DFT results

| Compound | Space group | Case | Theory | Remark | Result | expt. |
|---|---|---|---|---|---|---|
| CoAl2 | Fddd | - | BEEF-vdW | - | theoretical energy gap 0.00 eV | - |
| monoclinic La₅ScSb₆ | C2/m | - | r2SCAN | - | Sc-site bond length averaged over the 6 nearest neighbours 3.098 Å | - |
| cubic CoNiAs | F-43m | - | MACE-MPA-0 (machine-learned potential) | - | Voigt–Reuss–Hill shear modulus 54.59 GPa; VRH-averaged elastic modulus E 148.8 GPa; structural energy difference relative to the P-62m form -17.19 meV per atom; isotropic Poisson ratio (VRH) 0.363; aggregate compressional wave velocity VP 5.624 km s⁻¹; S-wave velocity of the polycrystalline material 2.610 km s⁻¹ | - |
| WReSeS3 | - | sheet, +2% uniaxial strain along a shortest lattice vector | LDA | - | density of states within about 0.2 eV of the Fermi energy 0.572 states/eV per atom | - |
| hexagonal Ti₄InP₃ | P6₃/mmc | - | PBEsol | - | elastic constant C33 190.0 GPa; elastic constant C44 102.5 GPa; isotropic Poisson ratio (VRH) 0.254; aggregate compressional wave velocity VP 6.559 km s⁻¹; S-wave velocity of the polycrystalline material 3.768 km s⁻¹; Debye temperature from elastic constants 490.9 K | - |
| triclinic C₈H₂₀Cu₂I₂N₄S₄ | P-1 | biaxially strained by +1.5% in the (010) plane | rVV10 | doubtful: the cell isn't fully relaxed | strain energy Es 0.323 meV per atom; ⟨σ∥⟩ (tension positive) 0.302 GPa | - |
| monoclinic WAs₄ | C2/c | - | PBEsol | - | lowest optical-branch frequency at the BZ center (negative for an imaginary mode) 84.43 cm⁻¹ | - |
| zinc-blende CdS | F-43m | - | HSE06 | - | theoretical energy gap 2.10 eV | band gap = 2.42 eV (sphalerite, 298 K) |
| orthorhombic CoCu₃ | Cmmm | - | HISS | - | density of states within about 0.2 eV of the Fermi energy 0.217 states/eV per atom; electron spin polarization in an energy window around EF -10.03 %; maximum local spin moment 1.907 μB | - |
| tetragonal LaW₂SiGeC | P4mm | - | r2SCAN+SOC | - | theoretical energy gap 0.00 eV | - |
| tetragonal RuRh₃Al₄ | P4/mmm | - | optPBE-vdW | - | density of states within about 0.2 eV of the Fermi energy 0.188 states/eV per atom | - |
| monoclinic CoRuHf₃Si₄ | Cm | - | r2SCAN | - | density of states within about 0.2 eV of the Fermi energy 0.503 states/eV per atom | - |